DFT results

We ran PBEsol on Li2LuInO4 in I-4m2, #119 (remark: doubtful) and found that its average distance from each atom to its closest neighbor is 2.182 Å, its c is 9.488 Å and its mean bond length between the Lu site and its 6 nearest neighbours is 2.203 Å.
We ran PBE on Nb3MoSi8 in P2/m, #10 (using the W3MoSi8 cell parameters) and found that its average distance from each atom to its closest neighbor is 2.613 Å and its mean bond length between the Nb site and its 10 nearest neighbours is 2.637 Å.
We ran PBE on wurtzite AlN in P63mc (+3.6% shear strain between [0001] and [1-100]) and found that its average distance from each atom to its closest neighbor is 1.896 Å, its shortest bond length from N to its first coordination sphere is 1.894 Å and its longest N bond length in the first coordination shell is 1.914 Å.
When SnSi2CGe2 in Cm (+1.12% shear strain between [001] and [010]) is calculated with PBE, the average distance from each atom to its closest neighbor is 2.149 Å, the shortest bond length from Sn to its first coordination sphere is 2.259 Å and the longest Sn bond length in the first coordination shell is 2.259 Å.